Ca2FeCuAs2 (P-6m2) | DFT-r2SCAN | density ρ: 4.74 g/cm3 | decomposition energy (negative if stable): 164 meV atom⁻¹ | cohesive energy of the solid: 3.82 eV/atom | density of states at the Fermi level: 0.09 per eV per atom
WN2O7 (P-1) | r²SCAN+rVV10 | density ρ: 4.15 g/cm3 | decomposition energy (negative if stable): 31 meV atom⁻¹ | cohesive energy of the solid: 4.84 eV/atom
cubic Cu11Ti4Zn (Pm-3m) | DFT-r2SCAN | density ρ: 7.80 g/cm3 | cohesive energy of the solid: 4.04 eV/atom | density of states at the Fermi level: 0.629 per eV per atom
LaFeSiH (P4/nmm) | DFT-PBEsol | density ρ: 6.01 g/cm3 | decomposition energy (negative if stable): 15 meV atom⁻¹ | density of states at the Fermi level: 0.50 per eV per atom
orthorhombic Co2Ge9Pd16 (Amm2) | DFT-r2SCAN | density ρ: 10.21 g/cm3 | decomposition energy (negative if stable): 43 meV atom⁻¹ | cohesive energy of the solid: 4.50 eV/atom | density of states at the Fermi level: 0.18 per eV per atom
AlMo(BO3)2 (R32) | r²SCAN+U | density ρ: 4.42 g/cm3 | decomposition energy (negative if stable): 17 meV atom⁻¹
hexagonal Cr2Te3V (P6_3/mcm) | r²SCAN+rVV10 | density ρ: 6.46 g/cm3 | decomposition energy (negative if stable): 42 meV atom⁻¹ | cohesive energy of the solid: 3.73 eV/atom | density of states at the Fermi level: 0.13 per eV per atom
MnFeHfN3 (I4/mmm) | DFT-r2SCAN | density ρ: 8.34 g/cm3 | decomposition energy (negative if stable): 258 meV atom⁻¹ | cohesive energy of the solid: 5.47 eV/atom | density of states at the Fermi level: 0.27 per eV per atom